Compound	Space group	System	Theory	Result
CaInNY2	No. 123	-	OFR2	average DOS within approximately ±0.2 eV of the Fermi level 0.159 states/eV per atom
chlorargyrite (AgCl)	-	-0.8% uniaxial deformation along [111]	PET-OMAD-S (machine-learned potential)	strain energy per atom 0.065 meV per atom; uniaxial tensile stress (negative in compression) -0.122 GPa
Cu2HgSiSe2Te2	C2	-	MGGAC	me* 0.14 m₀
ordered Sn0.5Ge0.5	No. 187	-3% uniaxial deformation along [0001]	optPBE-vdW	atomic volume 29.6 Å3/atom